| Formula | Symmetry | Case | Theory | Remark | Result |
|---|---|---|---|---|---|
| AlN(0001) with OH on three of every four top Al atoms and H2O on the fourth, with adsorbed SiH2Cl2 | - | molecular adsorbate, areal density 1.00 nm⁻² | rev-vdW-DF2//r2SCAN+rVV10 | not checked against measurements; the slab has an unscreened polarization field; the surface is metastable, as it has a lower form; at best metastable, as a reacted form is lower in r2SCAN+rVV10; a bond of the surface opens | adsorption energy (negative if bound) -0.54 eV |
| carbon (C) | Fd-3m, cubic | Mg(C)-O(C) pair, charge +2, spin 1, about C3v symmetry, nucleus: O with 3 C at 1.58 Å and 1 Mg at 1.77 Å, part of the defect, 3.03 Å from the atom with the most spin | DD-PBE0 on HSE06 geometries | - | isotropic ¹⁷O hyperfine coupling a 9.56 MHz; axial ¹⁷O hyperfine coupling b (A∥ = a + 2b) 0.12 MHz; quadrupole coupling eQVzz/h of ¹⁷O 11.8 MHz; net spin on the atom (in its Voronoi cell) 0.002 electrons |
| first transition state in the aqueous cleavage of the Si-O bond of SiF3-OAl(OH)3⁻ (a cluster model of a silicate of Al) by OH⁻ | - | 3 further explicit waters, etchant at 1 mol/L, associative path; at this point: Si-O forms | B3LYP-D4/C-PCM | continuum solvation is poor at so high a charge | Si-O distance (bond to the leaving group) 1.569 Å; magnitude of the imaginary frequency 187 cm-1; Si-O distance (forming bond) 2.215 Å; angle between the forming bond and the bond to the leaving group 88 degrees |
| GaAl7N8 | Cm | interstitial Au, an ordered alloy, in the growth that favours it most, with chemical potentials relative to the elements of -0.17 eV for Au | r2SCAN with HSE06 band edges | a lower state may be missing; not converged with the cell's size; not checked against measurements | formation energy with Fermi level at valence band top (charge 0) 10.14 eV; formation energy with Fermi level at valence band top (charge -1) 14.48 eV; formation energy with Fermi level at valence band top (charge -2) 20.24 eV |
| cleavage of the Si–O bond in the borosilicate glass model cluster Si(OH)3–OB(OH)2 by aqueous H3PO4 in the presence of H3O⁺ | - | associative mechanism, 3 additional explicit waters, preformed etchant complex at 1 mol/L | r2SCAN-D4/SMD//B3LYP-D4 | this method missed its lab check | Gibbs energy barrier at 25 °C (largest rise from the reactants or any minimum reached first) 59.5 kJ/mol; log10 of the Eyring rate per bond in s⁻¹ (25 °C, 1 mol/L of preassociated etchant) 2.4 |
| the reaction RhCl(CO)2* → RhCl(CO)* + CO* on Rh(211) precovered with 7.5 NH per nm² | - | 1.07 nm² cell | harmonic transition-state theory on RPBE//rev-vdW-DF2 | the layer rearranges into a higher form than its reference, and a lower one may exist; may be too fast, as any rise to the separated fragments isn't counted | log10 of the reaction probability per collision from the gas (300 °C, if the layer doesn't block it) 0.0 |
| gallium monoarsenide (GaAs) | - | Si(Ga)-H(i) pair, charge +1, spin 1/2, about C3v symmetry, nucleus: As with 1 H at 1.86 Å and 3 Ga at 2.43 Å, with the most spin | r2SCAN on HSE06 geometries | this charge is never the stable one | quadrupole coupling eQVzz/h of ⁷⁵As 98.1 MHz; net spin on the atom (in its Voronoi cell) 0.454 electrons |
| outward diffusion of C at the Mo(100) surface | - | 1.3 C atoms/nm², from its most stable site up to 2.15 Å deep to that on the surface | RPBE + harmonic transition-state theory on rescaled rev-vdW-DF2 geometries and vibrations | the same calculation in rev-vdW-DF2 missed its lab check | log10 of the rate constant in s⁻¹ (200 °C) -9.3; log10 of the rate constant in s⁻¹ (300 °C) -5.3; log10 of the rate constant in s⁻¹ (400 °C) -2.6 |
| conversion of adsorbed CH3C(CH2)O and adsorbed oxygen into adsorbed CH3C(CH)O and adsorbed OH on W(110) | - | - | harmonic transition-state theory on r2SCAN+rVV10//rev-vdW-DF2 | the same calculation in rev-vdW-DF2 missed its lab check on barriers | log10 of the forward rate constant in s⁻¹ (200 °C, per site at unit coverages) -0.9; log10 of the forward rate constant in s⁻¹ (300 °C, per site at unit coverages) 1.5; log10 of the forward rate constant in s⁻¹ (400 °C, per site at unit coverages) 3.2; log10 of the backward rate constant in s⁻¹ (300 °C, per site at unit coverages) 7.0 |
| F-43m InSb host with nitrogen incorporated at 1.56% of the antimony lattice positions (2.3×10²⁰ cm⁻³) | - | periodic impurity array (q = 0), undoped r2SCAN+rVV10 latt. params., w/o SOC | TASK on r2SCAN geometries | not checked against measurements | number of free carriers per dopant in the host's bands 0.00 |
| free-standing (110)-cut membrane of rutile-structured SnO2 (P42/mnm) comprising 4 cationic layers | - | 2×1 slab model with a 43 Å² cross section, 2 NH3 added to each of its two faces | r2SCAN+rVV10 | not checked against measurements | mean bond length of O bound to 3 cations (at the surface) 2.06 Å; mean Bader charge of O bound to 3 cations (at the surface) -1.31 e; mean bond length of OH bound to 1 cation (at the surface) 2.07 Å; mean Bader charge of OH bound to 1 cation (at the surface) -0.70 e |
| reaction Al(CH3CH(CH2)CH3)2(acac)* → Al(CH3CH(CH2)CH3)2* + acac* on Al/Cu-terminated θ-CuAl2(101) | - | acac: acetylacetonate | rev-vdW-DF2 | this method missed its lab check | activation barrier from the adsorbed reactant 0.09 eV; energy of the transition state relative to the gas-phase reactant -1.12 eV |
| Zn2SiO4 glass | - | reaction Zn-O + HCl → Zn-Cl + H-O of one molecule with one Zn-O bond, at one representative 1.87 Å Zn–O bond, attacked Zn coordinated by 4 O, leaving O by 1 Si and 2 Zn at 111° and 127° to that bond | r2SCAN+rVV10 | this method missed its lab check on reaction energies; a learned potential made the glass; other bonds change too; the search is unsure in glasses with a metal; the molecule falls apart with no barrier; the attacked bond doesn't fully break; includes a lasting rearrangement of the glass | free energy of reaction (each gas at 1 bar, 25 °C) 0.48 eV; free energy of reaction (each gas at 1 bar, 400 °C) 1.09 eV; free energy of reaction (each gas at 1 bar, 900 °C) 1.87 eV |
| gaseous ScCl2(NMe2) | - | name: dichloro(dimethylamido)scandium | binary-encounter-Bethe (BEB) theory on G0W0 levels//ωB97X-D3(BJ) | not checked against measurements | total electron-impact ionization cross section at 70 eV 19.0 Å²; total electron-impact ionization cross section at 100 eV 18.3 Å²; total electron-impact ionization cross section at 200 eV 14.3 Å²; total electron-impact ionization cross section at 500 eV 8.34 Å²; total electron-impact ionization cross section at 1000 eV 5.03 Å² |
| Y2O3 glass | - | reaction Y-O + NH3 → Y-NH2 + H-O of one molecule with one Y-O bond, one bond chosen for a low-lying TS, d(Y–O) = 2.19 Å, ∠Y–O–Y = 113° and 124° from this bond, 6 O on the attacked Y, 3 Y on the leaving O | r2SCAN+rVV10 | this method missed its lab check on reaction energies; a learned potential made the glass; other bonds change too; the search is unsure in glasses with a metal; the attacked bond doesn't fully break; includes a lasting rearrangement of the glass | free energy of reaction (each gas at 1 bar, 25 °C) 0.05 eV; free energy of reaction (each gas at 1 bar, 400 °C) 0.64 eV; free energy of reaction (each gas at 1 bar, 900 °C) 1.37 eV |
| aqueous conversion of [Cd(SO4)(OH)(H2O)3]⁻ (trigonal bipyramidal, singlet, ligand bound by 1 sulfuryl O) to [Cd(SO4)(OH)(H2O)4]⁻ (octahedral, singlet, ligand bound by 1 sulfuryl O) | - | balanced by liquid water; ligand, in any protonation state: sulfate | ωB97M-V/SMD//B3LYP-D4 with 12 explicit outer waters and a learned potential's vibrations | not checked against measurements; unsure by about 10 kJ/mol | standard Gibbs energy change at 25 °C 15.0 kJ/mol |
| an In vacancy near the interface of pseudomorphic In0.5Ga0.5As on InP(001) | - | 0.8 Å into the InP from interface 1, at a site bonded to 2 As + 2 P | HSE06 | one site in one model; a metastable level; the defect moves or rebonds away from this site; this method missed its lab check | vertical level above valence band of In0.5Ga0.5As (charge +3 to +2) 0.70 eV; relaxation energy after the vertical transition (charge +3 to +2) 0.49 eV; mass-weighted displacement ΔQ between the charge states (+3/+2) 10.2 amu^½ Å |
| Mn in place of an interfacial Sc atom in the Al3Sc(111)/Ti(0001) coincidence cell | - | A = 0.87 nm² per solute, coincidence lattice of 1:4 surface meshes, azimuthal rotation 0°, Ti strained by -1.6% and -1.6% | RPBE | not checked against measurements; an idealized interface, with no sites tried inside the Ti | segregation energy from a substitutional site in bulk Al3Sc (negative if bound) (most stable site) -0.80 eV |
| h-BN | P63/mmc | Al on B's site next to B on N's site, at the measured lattice, charge 0, atom: Al with 3 N at 1.80 to 2.08 Å and 1 B at 2.09 Å, part of the defect | PBEsol ΔSCF on r2SCAN geometries | such values missed their lab check, which had only other elements | core-level Al 2p binding-energy shift (relative to Al on B's site at charge 0) 0.43 eV |
| interstitial oxygen near the interface between HfO2 and Si(001) | - | 6.5 Å into the amorphous HfO2 from interface 1, the upper (001) face of Si against HfO2, bonded to 3 Hf + 1 O at charge 0, bonded to 3 Hf at charge -2, Fermi level at the VBM of Si, against O2 molecules | r2SCAN | one site in one model; includes a wider rearrangement of the stack; its depth differs with its charge; not checked against measurements | formation energy (charge -2) -1.47 eV |
| w-ZnO with Li at 8.33% of the metal sites and charge-balancing vacancies at 4.17% of the O sites | - | unstressed, one Zn44Li4O46 SQS, uniform polarity inversion across the flat-layer hexagonal state | LDA | the same calculation in r2SCAN+rVV10 missed its lab check; real films switch at far lower fields | intrinsic coercive field from the path's steepest slope (forward) 17.4 MV/cm; intrinsic coercive field from the path's steepest slope (backward) 16.8 MV/cm |
| O-deficient antipolar orthorhombic (Pbca) ZrO2 with 1.56% of the O sites vacant, uncompensated | - | Zr32O63 cell, energetically most favorable orientation of this phase when held to the polar phase's (111) plane at 0% equibiaxial strain | r2SCAN | not checked against measurements | energy relative to the polar Pca21 film -10.7 meV per formula unit |
| gas-phase protolysis WH2Cp2 + CH3C(O)OH → WH(CH3C(O)O)Cp2 + H2 | - | - | PBE0-D3(BJ)//ωB97X-D3(BJ) | the same calculation in ωB97M-V missed its lab check on transition metals' reaction enthalpies | reaction enthalpy at 298 K -6.0 kJ/mol |
| zinc-blende GaP | F-43m | N on P's site next to S on P's site, charge 0, spin 1/2, about Cs symmetry, nucleus: N with 4 Ga at 2.03 to 2.05 Å, part of the defect, 2.05 Å from the atom with the most spin | r2SCAN on HSE06 geometries | this charge is never the stable one | quadrupole coupling eQVzz/h of ¹⁴N -0.21 MHz; net spin on the atom (in its Voronoi cell) 0.096 electrons |
| MoO2Br2(a) → MoOBr2(a) + O(a) on Si-terminated Mo3Si(110) predosed to a coverage of 5.9 I atoms/nm² | - | 1.35 nm² surface supercell | harmonic transition-state theory on RPBE//rev-vdW-DF2 | the layer rearranges into a higher form than its reference, and a lower one may exist; may be too fast, as any rise to the separated fragments isn't counted; the reactant is unbound in this method, so this means little | log10 of the forward rate constant in s⁻¹ (200 °C) 8.7; log10 of the forward rate constant in s⁻¹ (300 °C) 9.4; log10 of the forward rate constant in s⁻¹ (400 °C) 10.0 |
| zinc-blende SiGe | F-43m | interstitial Cr, an ordered alloy, charge +1, spin 5/2, about Td symmetry, nucleus: Ge with 4 Si at 2.40 to 2.46 Å and 1 Cr at 2.82 Å, 2.82 Å from the atom with the most spin, mean of 6 alike | PBEsol on HSE06 geometries | - | net spin on the atom (in its Voronoi cell) 0.062 electrons |
| ZnF2(110) | - | reaction Zn* + 2 F* + Hacnac(g) → Zn vacancy + ZnF(acnac)(g) + HF(g) (acnac = 4-iminopent-2-en-2-olate) at a top Zn atom (originally bonded to 5 F), 1.65 nm² cell | HSE06-D3(BJ)//r2SCAN+rVV10 | r2SCAN+rVV10 missed its lab check on which materials etch | overall reaction energy per atom removed 2.98 eV |
| the reaction Ru(chd)(CO)3* → Ru(CO)3* + chd* on Ru(10-15) precovered with 5.9 O per nm² | - | 1.69 nm² cell, chd: 1,3-cyclohexadiene | RPBE//rev-vdW-DF2 | the barrier may be far too high, as the path may not begin at the reactant's lowest pose; the layer rearranges into a higher form than its reference, and a lower one may exist; the search may have missed a lower arrangement of the layer; DFT didn't follow the whole path | energy of the transition state relative to the gas-phase reactant 1.51 eV |
| zircon (ZrSiO4) | - | F(O) defect, spin state with total moment 0 μB for defect charge +1 and 1 μB for defect charge 0 | DD-r2SCAN + one-dimensional multiphonon theory with HSE06 coupling | one charge is never the lowest (negative U); the carrier changes its orbital on the way; from an extrapolated curve; near or past the s-wave limit, so it only shows fast capture; such values missed their lab check badly, and real capture can be far faster | direct multiphonon capture cross-section at 300 K (electron capture at charge +1) 2.3e-13 cm² |
| GeSe glass | - | reaction Ge-Ge + HCl → Ge-Cl + H-Ge of one molecule with one Ge-Ge bond, at one 2.58 Å bond picked for a low transition state, with the attacked Ge bonded to 3 Se and 1 Ge, and the leaving Ge to 1 Se and 2 Ge at angles of 93° and 97° to the bond, with the molecule beside it, before it reacts | r2SCAN+rVV10 | a learned potential made the glass | distance from the attacked Ge to the leaving Ge 2.61 Å; distance from the attacked Ge to the molecule's Cl 3.41 Å; distance from the molecule's Cl to the transferred H 1.40 Å; distance from the leaving Ge to the transferred H 4.18 Å |
| rhombohedral dibismuth tritelluride | R-3m, rhombohedral | Se(Te) defect, Wyckoff 3a site with 6 Bi neighbours, mean distance 3.27 Å, chemical potentials set to the elemental phases | HSE06 | not checked against measurements | formation energy with Fermi level in mid gap -0.21 eV; most stable charge with Fermi level in mid gap 0.00 e; formation energy with Fermi level at valence band top (charge 0) -0.21 eV |
| gas-phase protolysis TaH2Cp2F + HF → TaHCp2F2 + H2 | - | - | transition-state theory with Eckart tunneling on PW6B95-D3(BJ)//ωB97X-D3(BJ) | the same calculation in ωB97M-V missed its lab check on rates | log10 of the rate constant in cm³ molecule⁻¹ s⁻¹ (100 °C, high-pressure limit) -19.1; log10 of the rate constant in cm³ molecule⁻¹ s⁻¹ (200 °C, high-pressure limit) -17.9; log10 of the rate constant in cm³ molecule⁻¹ s⁻¹ (300 °C, high-pressure limit) -17.0; log10 of the rate constant in cm³ molecule⁻¹ s⁻¹ (400 °C, high-pressure limit) -16.4 |